Calculated properties

formula & case & theory & remark & result \\
\hline
a-Ga-Zn-O (cation ratio Ga:Zn = 2:1) & O atom (bonded to 2 Ga and 1 Zn; 3.87 Å from the defect) at an O vacancy holding one H (charge +1; as H on metal; the missing O was bonded to 2 Ga and 1 Zn; nearest metals Ga at 1.7 Å, Zn at 2.0 Å, Ga at 2.5 Å, Zn at 2.9 Å and Ga at 3.1 Å) & LAK on r2SCAN geometries & such values missed their lab check; a learned potential made the glass; includes a lasting rearrangement of the glass & ¹⁷O quadrupole coupling C_Q (eQV_zz/h) 5.13 MHz \\
a-In-Ga-O (cation ratio In:Ga = 1:2) & O atom (bonded to 3 In and 1 Ga at 1.98 to 2.37 Å), defect-free quenched configuration #7 & r2SCAN with semicore states & such values missed their lab check; a learned potential made the glass & ¹⁷O quadrupole coupling C_Q (eQV_zz/h) 3.21 MHz \\
a-In-Zn-O (cation ratio In:Zn = 1:3) & O atom (bonded to 1 In and 3 Zn; 3.65 Å from the defect) at an O vacancy (charge +2; the missing O was bonded to 1 In and 3 Zn; nearest metals Zn at 2.1 Å, Zn at 2.1 Å, In at 2.5 Å, Zn at 2.8 Å and In at 3.3 Å) & r2SCAN & such values missed their lab check; a learned potential made the glass & ¹⁷O quadrupole coupling C_Q (eQV_zz/h) -2.60 MHz; EFG asymmetry parameter η 0.44 \\
amorphous In-Ga-Zn oxide (In:Ga:Zn = 3:2:1) & O atom (bonded to 2 In and 1 Zn; to 2 In, 1 Ga and 1 Zn without the defect; 3.29 Å from the defect) at interstitial H (charge -1; as a hydroxyl; nearest metals Ga at 2.5 Å, In at 2.6 Å, Zn at 2.6 Å, Zn at 3.0 Å and In at 3.1 Å) & r2SCAN & such values missed their lab check; a learned potential made the glass; it may ionize in a larger cell; metals trap two of the electrons, and in HSE06 such forms are almost never as stable as charge +1; includes a lasting rearrangement of the glass & ¹⁷O quadrupole coupling C_Q (eQV_zz/h) 3.55 MHz; EFG asymmetry parameter η 0.23 \\
In-Ga-Zn oxide (amorphous, 1:1:2 metal atomic ratio) & O atom (bonded to 1 Ga and 2 Zn; 2.97 Å from the defect) at an O vacancy (charge +2; the missing O was bonded to 1 Ga and 2 Zn; nearest metals Zn at 2.4 Å, Zn at 2.5 Å, Ga at 3.0 Å, Zn at 3.1 Å and Ga at 3.3 Å) & r2SCAN & such values missed their lab check; a learned potential made the glass & ¹⁷O quadrupole coupling C_Q (eQV_zz/h) 4.56 MHz; EFG asymmetry parameter η 0.28 \\
amorphous In-Zn oxide (In:Zn = 1:1) & O atom (bonded to 3 In and 1 Zn at 1.89 to 2.48 Å), defect-free, quenched sample 7 & r2SCAN with semicore states & such values missed their lab check; a learned potential made the glass & ¹⁷O quadrupole coupling C_Q (eQV_zz/h) 2.82 MHz \\
amorphous Ga-Zn oxide (Ga:Zn = 1:2) & O atom (bonded to 2 Ga and 1 Zn at 1.83 to 2.00 Å) (the higher in coupling of 2 such), defect-free, quenched sample 4 & r2SCAN with semicore states & such values missed their lab check; a learned potential made the glass & ¹⁷O quadrupole coupling C_Q (eQV_zz/h) 5.40 MHz \\
a-In-Zn-O (cation ratio In:Zn = 1:5) & O atom (bonded to 3 Zn; to 1 In and 3 Zn without the defect; 1.64 Å from the defect) at interstitial H (charge -1; as a hydroxyl; nearest metals Zn at 2.3 Å, Zn at 2.3 Å, Zn at 2.5 Å, Zn at 2.5 Å and In at 2.6 Å) & LAK on r2SCAN geometries & such values missed their lab check; a learned potential made the glass; it may ionize in a larger cell; metals trap two of the electrons, and in HSE06 such forms are almost never as stable as charge +1; the sign means little, as η is near 1 & ¹⁷O quadrupole coupling C_Q (eQV_zz/h) -3.05 MHz \\